{"formula": "c-boron nitride", "case": "C_B-Mg_B complex, charge +1, spin 1/2, about Cs symmetry, nucleus: B with 4 N at 1.52 to 1.57 Å, 1.52 Å from the atom with the most spin", "xc": "DFT-HSE06", "remark": "in a test radical the isotropic part was over 25% off the all-electron value", "principal ¹¹B hyperfine coupling constant of smallest magnitude [MHz]": -15.3, "intermediate-magnitude principal value of the ¹¹B hyperfine tensor [MHz]": -18.3, "largest-magnitude principal value of the ¹¹B hyperfine tensor [MHz]": -21.2, "core spin-polarisation contribution to the ¹¹B Fermi contact term [MHz]": 1.14}